First-principles data

We ran rev-vdW-DF2 on r2SCAN+rVV10 geometries on one Ne atom in SiO₂ (amorphous, densified) (single-cell bottleneck, center-to-nearest-atom distance 1.93 Å in the pristine glass, closest approach 2.20 Å between Ne and O) (remark: not checked against measurements; the glass is a bond-switching model) and found that its E_TS − E_gas for permeation (TS: highest point of the easiest path through the glass, gas: free-gas reference state) is 1.42 eV and its energy barrier for diffusion along the easiest path through the glass (highest point minus lowest-energy site) is 1.36 eV.

When the reaction Zr(GeH₃)Cl₃(g) + e⁻ → ZrCl₃(g) + GeH₃⁺(g) + 2e⁻ is calculated with PBE0-D3(BJ)//ωB97X-D3(BJ) (remark: not checked against measurements), the 0 K thermochemical limit for the reaction is 10.33 eV.

When rutile TiO₂–SnO₂ with (110) superlattice ordering (layers 1 and 1 cation planes thick, respectively, unstressed cell, space group Pm) is calculated with r2SCAN+rVV10 (remark: not checked against measurements), the proportion of the valence band edge derived from oxygen states is 0.99, the Ti contribution to the conduction band minimum is 0.63, the Sn contribution to the conduction band minimum is 0.21 and the O contribution to the conduction band minimum is 0.17.

We ran RPBE//rev-vdW-DF2 on SiH₃SiH₂ adsorbed on the silicon-terminated (112) face of tetragonal MoSi₂ already carrying 16.9 silicon adatoms per square nanometer (A = 1.24 nm²) (remark: the same calculation in rev-vdW-DF2 missed its lab check on clean surfaces; the surface itself rearranges; the layer rearranges into a lower form than its reference; the layer has a lower arrangement that the search missed) and found that its formation energy referenced to gas-phase SiH₄ and H₂ is -0.26 eV and its adsorption energy difference from the bare surface (positive if weaker) is 0.11 eV.

When Cr on Ga's site in InGaZnO4 (space group P2/m) (Ga and Zn ordered in rows, charge +2, spin 1/2, about Cs symmetry, nucleus: In with 6 O at 2.13 to 2.27 Å, 3.61 Å from the atom with the most spin, mean of 2 alike) is calculated with DFT-HSE06 (remark: the sign means little, as η is near 1), the quadrupolar coupling constant C_Q of ¹¹⁵In is 159 MHz and the η is 0.96.

When InGaZnO4 (R3m) with Ce on 25% of the In sites (3.1×10²¹ cm⁻³) (crystal with Ga and Zn in separate layers, periodic array of neutral dopants, at the undoped r2SCAN lattice) is calculated with DFT-r2SCAN (remark: not checked against measurements), the average linear lattice strain if the cell were allowed to relax is 1.025 %, the c-axis lattice strain upon cell relaxation is -0.192 %, the strain normal to the c axis if the cell were allowed to relax is 1.634 %, the doping-induced linear strain coefficient β (ε = βN) is 3.34 Å^3 and the calculated lattice-strain contribution to the doping-induced band gap change is -0.088 eV.

When an isolated 3.98 nm thick (0001) slab of molybdenum monophosphide (MoP) (space group P6̄m2) (25-atomic-layer slab, Mo termination on both surfaces, 300 K, current ∥ [112̄0]) is calculated with PBEsol + non-self-consistent spin-orbit coupling on rescaled r2SCAN geometries (remark: not checked against measurements), the ballistic conductance normalised to width is 30.7 G₀/nm, the area-normalized ballistic conductance is 0.603 ×10¹⁵ S/m², the ballistic conductance per unit area relative to bulk is 0.962 and the electrical conductivity normalized to the bulk value for the same constant relaxation time is 0.729.

When AlBr₃ adsorbed on the Al/Sc termination of Al₃Sc(111) is calculated with optB88-vdW//rev-vdW-DF2 (remark: the same calculation in rev-vdW-DF2 missed its lab check on binding energies), the adsorption Gibbs free energy ΔG_ads(T, p) at T = 200 °C and p = 10 Pa, harmonic approximation is -0.82 eV, the adsorption Gibbs free energy ΔG_ads(T, p) at T = 300 °C and p = 10 Pa, harmonic approximation is -0.57 eV and the adsorption Gibbs free energy ΔG_ads(T, p) at T = 400 °C and p = 10 Pa, harmonic approximation is -0.33 eV.